{"formula": "three-step Cp2Ni/O₂/CH₃OH thermal ALD process for Ni on a Ni(111) surface", "case": "doses: 10 Pa for 2 s then 100 Pa for 10 s then 100 Pa for 10 s, with 5 s purges", "xc": "a mean-field microkinetic model on rev-vdW-DF2 (worse than guessing on published processes)", "remark": "this model missed its lab check; may miss an oxide, with no Hubbard U; the model has no sink for the precursor's carbon, so any that stays limits growth; no sign that the precursor is stable; saturation is unsure, as dense layers rebuild the surface; the precursor may go on decomposing, so the real window may end far lower; the film may be impure; the window has gaps", "highest temperature of the ALD window (scanned from 50 to 400 °C) [°C]": 400}